First-principles data

Calculations on a C atom (bonded to 2 H, C and Ga; C-C 1.53 Å, C-Ga 1.99 Å) of intact adsorbed GaEt3 on bare, unpassivated (-111) surface of the monoclinic polymorph of ZrO2 (areal coverage of 0.75 per square nanometer) with HSE06 ΔSCF on r2SCAN+rVV10 geometries (remark: its lab check passed, but had no case like this) yield a C 1s BE (vs. E_vac of the adsorbate-free surface, one-point calibration to experiment) of 288.22 eV. With PBEsol ΔSCF on r2SCAN+rVV10 geometries, we obtain for a C atom (bonded to 3 H and C; one of 2 alike) of intact adsorbed ZnEt2 on bare amorphous Al2O3 (coverage 0.90 per nm²) (remark: its lab check passed, but had no case like this; one small patch, and a learned potential made the glass; at best metastable, as a reacted form is lower; a bond of the surface opens) a C 1s BE (vs. E_vac of the adsorbate-free surface, one-point calibration to experiment) of 289.71 eV. Calculations on a C atom (in a molecule with no bond to the surface; bonded to 2 H and 2 C; one of 2 alike) of intact adsorbed Ru(EtCp)2 on hydroxyl-covered monoclinic HfO2(-111) with OH densities of 2.3 nm⁻² (terminal) and 2.3 nm⁻² (bridging) (areal coverage of 0.76 per square nanometer) with PBEsol ΔSCF on r2SCAN+rVV10 geometries (remark: its lab check passed, but had no case like this) yield a C 1s BE (vs. E_vac of the adsorbate-free surface, one-point calibration to experiment) of 290.17 eV. Calculations on a C atom (bonded to 3 H and N; one of 4 alike) of intact adsorbed Mo(NtBu)2(NMe2)2 on amorphous SiO2 surface with F at an areal density of 4.1 atoms/nm² (areal coverage of 0.69 per square nanometer) with PBEsol ΔSCF on r2SCAN+rVV10 geometries (remark: its lab check passed, but had no case like this; one small patch, and a learned potential made the glass; the surface is metastable, as it has a lower form) yield a C 1s BE (vs. E_vac of the adsorbate-free surface, one-point calibration to experiment) of 291.20 eV. With r2SCAN ΔSCF on r2SCAN+rVV10 geometries, we obtain for a C atom (in C2H4; bonded to 2 H and C, and to Si of the surface; one of 2 alike) of reacted C2H4 (inserted into a surface Si-Si bond) on Si(100)-(2×1):H,NH2 with one of each on every dimer and all NH2 along the same edge of the row (areal coverage of 0.85 per square nanometer) (remark: other products may be lower) a C 1s BE (vs. E_vac of the adsorbate-free surface, one-point calibration to experiment) of 288.35 eV. With RPBE ΔSCF on r2SCAN+rVV10 geometries, we obtain for a C atom (in C12H9Co2O6; bonded to O and Co, and to O and Ru of the surface) of reacted dicobalt hexacarbonyl tert-butylacetylene (split into C12H9Co2O6 (on O and Ru) and H (on Ru)) on Ru(0001)-(2×2) with 0.25 ML of O in hcp sites (areal coverage of 0.57 per square nanometer) (remark: its lab check passed, but had no case like this; other products may be lower) a C 1s core-level binding energy (CLBE, Fermi-level reference, aligned to one measured peak) of 286.34 eV. Calculations on a C atom (bonded to 3 H and C; one of 4 alike) of intact adsorbed SiH2(NEt2)2 on clean Mo(110) surface (areal coverage of 0.65 per square nanometer) with PBEsol ΔSCF on r2SCAN+rVV10 geometries (remark: its lab check passed, but had no case like this; at best metastable, as a reacted form is lower) yield a C 1s core-level binding energy (CLBE, Fermi-level reference, aligned to one measured peak) of 284.69 eV.